First-principles data

At the r²SCAN level, tetragonal Ca2Ru2GaSi in P4mm, #99 shows a D(E) averaged from about 0.4 eV below to about 0.4 eV above E_F of 0.531 states/eV per atom and a highest Γ-point phonon frequency of the simulation cell of 376.7 cm^-1.

At the r2SCAN+D3(BJ) level, monoclinic FrAgCu2Se2 in C2/m, #12 ((010)-plane biaxial strain: +2%) (remark: without LO-TO splitting) shows a highest-frequency Γ mode without LO–TO splitting of 332 cm^-1.

According to HSE, tetragonal MgAg2GeSe4 in I-42m, #121 (constrained to the MgAg2SnSe4 lattice) has a calculated E_gap of 1.10 eV.

According to SOGGA, tetragonal WMoPt2 in P4/mmm, #123 (constrained to the WMoRh2 lattice) (remark: doubtful) has a mean carrier speed at the Fermi energy of 3.753 10⁵ m/s.